Computed values

Q: What does DFT-r2SCAN give for orthorhombic ordered Cd0.2Hg0.4Zn0.4Te (Imm2)?
A: The theoretical density is 6.552 g/cm³, the ⟨d_NN⟩ is 2.717 angstrom, the cell length a is 4.506 angstrom, the length of lattice vector b is 22.68 angstrom, the lattice parameter c is 6.362 angstrom and the average distance between Cd and its 4 nearest neighbours is 2.821 angstrom.

Task: estimate the DFT-PBE result for a film, in (110) orientation, of Li3 Mg2 (roughly 9 Å in thickness, outermost Li sites occupied by Cd).
Answer: computed energy gap 0.00 eV